## In2Se3 [Cc]
r²SCAN+rVV10 results
square root of the per-axis mean-square displacement (MSD) of In at 0 K: 0.043 angstrom
square root of the per-axis mean-square displacement (MSD) of Se at 0 K: 0.048 angstrom

## MnAg₃F₇ [#8]
r²SCAN+U results
square root of the per-axis mean-square displacement (MSD) of Ag at 0 K: 0.047 angstrom
square root of the per-axis mean-square displacement (MSD) of Mn at 0 K: 0.044 angstrom
square root of the per-axis mean-square displacement (MSD) of F at 0 K: 0.072 angstrom

## caesium heptafluoroxenate [#198]
DFT (r2SCAN) results
square root of the per-axis mean-square displacement (MSD) of Cs at 0 K: 0.053 angstrom
square root of the per-axis mean-square displacement (MSD) of Xe at 0 K: 0.043 angstrom
square root of the per-axis mean-square displacement (MSD) of F at 0 K: 0.079 angstrom

## Ti₄CaO₉ [#85]
DFT (r2SCAN) results
square root of the per-axis mean-square displacement (MSD) of Ca at 0 K: 0.048 angstrom
square root of the per-axis mean-square displacement (MSD) of Ti at 0 K: 0.040 angstrom
square root of the per-axis mean-square displacement (MSD) of O at 0 K: 0.059 angstrom